Q: What does MACE-MPA-0 (machine-learned potential) give for a (110) slab of TiVSi4 (F222, no. 22) (film thickness 8.1 Å)?
A: The surface energy per unit area is 2.27 J/m².

Task: estimate the MACE-MPA-0 (machine-learned potential) result for a (110) slab of lead chloride (Fm-3m, no. 225) (film thickness 12.2 Å).
Answer: surface energy per unit area 0.16 J/m²

Task: estimate the GGA-PBE result for the (11-20) surface of Bi3Se2S (P-3m1) (4.5 Å film) (remark: doubtful: it includes the strain energy of another functional's geometry).
Answer: surface energy per unit area 0.26 J/m²

Q: What does GGA-PBEsol give for the (110) surface of MgHgS2 (P4/mmm) (10.9 Å film) (remark: doubtful: it includes the strain energy of another functional's geometry)?
A: The surface energy per unit area is 0.37 J/m².

Task: estimate the PET-OMAD-S+D3(BJ) (machine-learned potential) result for a (11-20) slab of MgZnSSe (R3m, no. 160) (film thickness 4.0 Å).
Answer: surface energy per unit area 0.59 J/m²

Task: estimate the GGA-PBE result for the (11-20) surface of WC-type NbN (P-6m2) (10.3 Å film) (remark: doubtful: it includes the strain energy of another functional's geometry).
Answer: surface energy per unit area 2.89 J/m²

Task: estimate the LDA result for a (11-20) slab of SrAlGe (P-6m2, no. 187) (film thickness 6.5 Å) (remark: doubtful: it includes the strain energy of another functional's geometry).
Answer: surface energy per unit area 0.98 J/m²

Task: estimate the PET-MAD-S 1.6 (machine-learned potential) result for a (110) slab of vacancy-ordered double perovskite cesium hexachlorostannate (film thickness 7.3 Å).
Answer: surface energy per unit area 0.12 J/m²

Task: estimate the WC result for a (110) slab of niobium phosphide (I4_1md, no. 109) (film thickness 5.9 Å) (remark: doubtful: it includes the strain energy of another functional's geometry).
Answer: surface energy per unit area 2.50 J/m²

Task: estimate the GGA-PBEsol result for a (0001) slab of hexagonal close-packed rhodium (film thickness 10.8 Å).
Answer: surface energy per unit area 2.29 J/m²

Task: estimate the PET-OMat-S (machine-learned potential) result for a (110) slab of CaHfIrZn (F-43m, no. 216) (film thickness 7.0 Å).
Answer: surface energy per unit area 0.82 J/m²

Task: estimate the r²SCAN result for the (110) surface of CsRbFCl (P4mm) (9.5 Å film) (remark: doubtful: it includes the strain energy of another functional's geometry).
Answer: surface energy per unit area 0.11 J/m²

Q: What does PET-MAD-S 1.6 (machine-learned potential) give for a (10-11) slab of α-zirconium (film thickness 14.8 Å)?
A: The surface energy per unit area is 1.77 J/m².
In experiments on Zr (α (hcp), P63/mmc), the mean surface energy is 1.9 J/m².

Q: What does r²SCAN give for a (11-20) slab of AlB2-type chromium diboride (film thickness 7.4 Å) (remark: doubtful: it includes the strain energy of another functional's geometry)?
A: The surface energy per unit area is 3.01 J/m².

Q: What does LDA give for a (100) slab of GaAl2P3 (I-4m2, no. 119) (film thickness 7.8 Å) (remark: doubtful: it includes the strain energy of another functional's geometry)?
A: The surface energy per unit area is 1.03 J/m².

Q: What does GGA-PBEsol give for a (001) slab of W2MoSi6 (Fmmm, no. 69) (film thickness 6.8 Å)?
A: The surface energy per unit area is 2.56 J/m².

Q: What does GGA-PBE give for a (001) slab of HfTa2Si6 (C222, no. 21) (film thickness 6.6 Å) (remark: doubtful: it includes the strain energy of another functional's geometry)?
A: The surface energy per unit area is 2.34 J/m².

Task: estimate the SevenNet-0 (machine-learned potential) result for a (110) slab of rock-salt nickel oxide (film thickness 8.7 Å).
Answer: surface energy per unit area 1.98 J/m²

Task: estimate the PET-MAD-S 1.6 (machine-learned potential) result for the (11-20) surface of VWN2 (P-6m2) (8.5 Å film).
Answer: surface energy per unit area 2.85 J/m²

Task: estimate the GGA-PBE result for a (100) slab of Sr2ZrTiO6 (I4/m, no. 87) (film thickness 5.7 Å).
Answer: surface energy per unit area 0.83 J/m²

Q: What does GGA-PBE give for a (010) slab of Li2GaAlO4 (C2/m, no. 12) (film thickness 7.1 Å) (remark: doubtful: it includes the strain energy of another functional's geometry)?
A: The surface energy per unit area is 1.68 J/m².

Task: estimate the r²SCAN result for a (0001) slab of dhcp aluminum (film thickness 11.8 Å).
Answer: surface energy per unit area 0.95 J/m²
In the lab, Al (Fm-3m) shows a mean surface energy of 1.14 J/m² (at 23-32% of melting temperature, possibly oxidized surface, void annealing).

Task: estimate the GGA-PBE result for a (010) slab of W5Mo (Cmmm, no. 65) (film thickness 6.8 Å).
Answer: surface energy per unit area 3.27 J/m²

Q: What does GGA-PBE give for the (100) surface of B3As2Sb (Imm2) (6.9 Å film) (remark: doubtful: it includes the strain energy of another functional's geometry)?
A: The surface energy per unit area is 1.32 J/m².